Computed values

ScNbO₄ (space group No. 31), fixed YNbO₄ cell by PBE+rVV10L (remark: doubtful) → effective mass of electrons 4.21 m_e
ordered MoSe₀.₇₅Te₁.₂₅ (space group No. 156) by rev-vdW-DF2 → lattice parameter along the a axis 3.448 Å, lattice constant c 27.37 Å, crystal density 7.420 g/cm^3, mean nearest-neighbour distance 2.642 Å
Co₁₀NiPd (space group No. 156) by PET-OMat-S (machine-learned potential) → elastic modulus C44 74.50 GPa, ν_VRH 0.265, longitudinal sound velocity vl (polycrystalline) 5.501 km s⁻¹, isotropic aggregate VS 3.111 km s⁻¹, Debye temperature from elastic constants 459.4 K
CrNbCN (space group R3m) by GGA-PBEsol → crystal density 7.302 g/cm^3, mean nearest-neighbour distance 2.082 Å, lattice parameter along the a axis 3.058 Å, lattice constant c 14.40 Å, mean distance between the chromium site and the 6 closest atoms 2.098 Å
ZrSnSe₄, two-dimensional structure by GGA-PBEsol → lattice parameter along the a axis 3.712 Å, b-axis length 6.671 Å, mean nearest-neighbour distance 2.682 Å, thickness t measured between outermost atomic centres 3.197 Å, smallest first-neighbour distance of zirconium 2.673 Å, maximum distance from Zr to its first-shell neighbors 2.711 Å
Zr3TiSi4 (space group Pm), -3% uniaxial strain along [010] by PET-OMAD-S (machine-learned potential) → average volume per atom 16.4 A^3/atom
YTaBr₇Cl (space group No. 1), ε_biax = +1.2% in the (100) plane by PBE+D3(BJ) (remark: doubtful) → effective mass of electrons 1.86 m_e
rhombohedral CsGeCl₃ by GGA-PBE → lattice parameter along the a axis 7.740 Å, lattice constant c 9.723 Å, crystal density 3.080 g/cm^3, mean nearest-neighbour distance 2.703 Å, smallest first-neighbour distance of cesium 3.879 Å, maximum distance from Cs to its first-shell neighbors 3.997 Å [experiment: CsGeCl3 (hexagonal): density = 3.15 g/cm³ (298 K)]
Al2SeS (space group R3m), +1.2% biaxial strain in the (0001) plane by PBE+D3(BJ) → lattice parameter along the a axis 3.680 Å, lattice constant c 47.65 Å, crystal density 2.942 g/cm^3, mean nearest-neighbour distance 2.394 Å, smallest first-neighbour distance of aluminum 2.349 Å, maximum distance from Al to its first-shell neighbors 2.568 Å
RhAuBi₄ (space group No. 97) by LDA → D(E) averaged from about 0.2 eV below to about 0.2 eV above EF 0.533 states/eV per atom
RuRhAgAl (space group No. 216) by SevenNet-0 (machine-learned potential) (remark: without LO-TO splitting) → top zone-centre optical mode 221 cm⁻¹
hcp Sc (space group No. 194) by MACE-MPA-0 (machine-learned potential) → lowest optical phonon frequency at Γ (imaginary shown as negative) 135.7 cm⁻¹
akimotoite (MgSiO₃) (space group No. 148) by GGA-PBE → calculated band gap Eg 5.81 eV [experiment: MgSiO3 (enstatite, Pbca): band gap = 8.8 eV (300 K, normal-incidence specular reflectance)]
LiYS2 (space group R-3m) by PET-MAD-S 1.6 (machine-learned potential) → elastic modulus C44 22.11 GPa, ν_VRH 0.238, longitudinal sound velocity vl (polycrystalline) 5.348 km s⁻¹, isotropic aggregate VS 3.135 km s⁻¹, Debye temperature from elastic constants 378.6 K
RuNbO₄ (space group No. 65), +2.4% biaxial (001) strain at constant perpendicular cell length by r²SCAN → net spin moment 0.21 μB/atom
Ta₂PdSe₆, two-dimensional structure, εyy = +1.6%, other strain components zero, y in-plane and ⊥ shortest lattice vector by GGA-PBEsol → mean nearest-neighbour distance 2.524 Å, thickness t measured between outermost atomic centres 3.865 Å, smallest first-neighbour distance of palladium 2.456 Å, maximum distance from Pd to its first-shell neighbors 2.459 Å
ordered Ga₀.₅Al₀.₅As (space group No. 8), ε_biax = -1.6% in the (100) plane by revPBE → calculated direct gap Eg,dir 1.078 eV
NaZnP (space group No. 186) by PBE+D3(BJ) (remark: doubtful: it includes the strain energy of another functional's geometry) → E_form -0.36 eV per atom
PbCaFeNbO6 (space group F-43m) by GGA-PBE (remark: not the ground state) → average volume per atom 12.8 A^3/atom
costibite (CoSbS) by GGA-PBEsol → D(E) averaged from about 0.2 eV below to about 0.2 eV above EF 0.172 states/eV per atom
In₅AlN₆ (space group No. 156), ε_biax = -1.5% in the (0001) plane by GGA-PBE → strain energy per atom 5.800 meV atom⁻¹, mean biaxial stress (tension positive) -3.921 GPa
ThCu2H2 (space group P6/mmm) by GGA-PBEsol → average volume per atom 11.9 A^3/atom
ZrVO₄ (space group No. 115) by PET-OMat-S (machine-learned potential) → average volume per atom 10.7 A^3/atom
Ca₆Y₂Cr₄O₁₅ (space group No. 5) by PBE+U → E_form -2.94 eV per atom
2H-SiC by GW (G0W0@PBEsol) → calculated band gap Eg 3.14 eV [experiment: band gap = 3.3 eV (2H, indirect)]
PbSrHf₂O₆ (space group No. 25) by GGA-PBE → maximum distance from Pb to its first-shell neighbors 2.571 Å
LaZn3Si2 (space group P6/mmm) by GGA-PBEsol (remark: without LO-TO splitting) → top zone-centre optical mode 322 cm⁻¹
ZnGeN₂ (space group No. 187), fixed ZnSiN₂ cell by LDA → D(E) averaged from about 0.2 eV below to about 0.2 eV above EF 0.273 states/eV per atom, Fermi-surface average of vF 4.360 10⁵ m/s
ScTaNb₂Mn₂ (space group No. 44), ε_biax = -1% in the (001) plane by GGA-PBEsol → maximum distance from Nb to its first-shell neighbors 3.018 Å, strain component in the direction normal to (001) 1.300 %
Pb₃CdSe₄ (space group No. 12), ε_biax = +1.5% in the (100) plane by PBE0@PBE → calculated direct gap Eg,dir 1.977 eV
ordered AlP₀.₄As₀.₄Sb₀.₂ (space group No. 160) by MACE-MPA-0+D3(BJ) (machine-learned potential) → G_VRH 34.33 GPa, Young's modulus E in the Hill approximation 90.97 GPa, elastic modulus C11 139.3 GPa, elastic modulus C12 62.30 GPa, elastic modulus C13 56.53 GPa, elastic modulus C33 151.1 GPa
Sr₃Hf₂ZrO₉ (space group No. 123) by SevenNet-l3i5 (machine-learned potential) → average volume per atom 14.4 A^3/atom